DFT results

Al2PAs in R3m, (11-20) surface, 9.9 Å film by PBEsol+D3(BJ) => calculated Eg 0.8 eV
SnSi4C3Ge2 in I-4m2 by PBEsol => calculated Eg 0.0 eV
B3 aluminium phosphide by GW (G0W0@PBE) => calculated Eg 2.3 eV; vs measured: band gap = 2.42 eV (298 K)
Mo in Im-3m, (110) surface, 8.8 Å film by revPBE => calculated Eg 0.0 eV; vs measured: bulk Mo (Im-3m): band gap = 0 eV (a metal, no gap)
yttrium(III) chloride (YCl3) in P6_3/m by r²SCAN => calculated Eg 4.6 eV
MgInAlO4 in R3m by PBE0 => calculated Eg 4.8 eV
CoNiGeSi in P4mm, (110) surface, 4.4 Å film by LDA => calculated Eg 0.0 eV
SiGe(110) surface in Imm2, H-terminated 6.9 Å slab by r²SCAN => calculated Eg 1.4 eV; vs measured: Si0.5Ge0.5 (alloy, amorphous): optical gap = 1.43 eV (film, hydrogenated a-Si,Ge:H, about 50 at.% Ge, magnetron sputtered, Tauc plot)